{"formula": "Zr on Si's site near the interface of Hf0.5Zr0.5O2/SiO2 on Si(001)", "case": "0.6 Å inside the amorphous Hf₀.₅Zr₀.₅O₂ layer from interface 3 (second SiO₂/Hf₀.₅Zr₀.₅O₂ boundary), 4 O neighbours bonded", "xc": "DFT-HSE06", "remark": "one site in one model; shallow levels aren't counted", "charge state of lowest formation energy over the whole Si band gap [e]": 0.00}
{"formula": "near-interface O interstitial in SiO₂/Si(111)", "case": "9.0 Å into the Si from interface 2, bonded to 2 Si at charge 0", "xc": "HISS", "remark": "one site in one model; shallow levels aren't counted", "charge state of lowest formation energy over the whole Si band gap [e]": 0.00}
{"formula": "Si dangling bond (backed by two Si and one O) with added O near the interface of Al2O3 on Si(001)", "case": "0.6 Å deep in Si, interface 2, bottom Si(001)/Al₂O₃ interface", "xc": "HISS", "remark": "one site in one model; shallow levels aren't counted; a lower structure may be missing; the passivant also bonds to other atoms", "charge state of lowest formation energy over the whole Si band gap [e]": -1}
{"formula": "near-interface Si2O≡Si• center with added H in HfSiO₄/Si(001)", "case": "0.6 Å deep in Si, interface 2, bottom Si(001)/HfSiO₄ interface", "xc": "DFT-HSE06", "remark": "one site in one model; shallow levels aren't counted; a lower structure may be missing", "charge state of lowest formation energy over the whole Si band gap [e]": 0.00}
{"formula": "a Si dangling bond (backed by two N and one O) with added Cl near the interface of Si2N2O on Si(001)", "case": "3.5 Å into the amorphous Si2N2O from interface 1", "xc": "HISS", "remark": "one site in one model; shallow levels aren't counted; a lower structure may be missing", "charge state of lowest formation energy over the whole Si band gap [e]": 0.00}
{"formula": "O vacancy near the interface of a ZrO₂ and SiO₂ bilayer on Si(001), ZrO₂ outermost", "case": "second SiO₂/ZrO₂ interface (3), 2.3 Å into the amorphous SiO₂, at a site bonded to 2 Si", "xc": "TASK", "remark": "one site in one model; shallow levels aren't counted", "charge state of lowest formation energy over the whole Si band gap [e]": 0.00}
{"formula": "an O vacancy with added 2 F near the interface of Si4O5N2 on Si(001)", "case": "0.6 Å into the Si from interface 2", "xc": "TASK", "remark": "one site in one model; shallow levels aren't counted", "charge state of lowest formation energy over the whole Si band gap [e]": 0.00}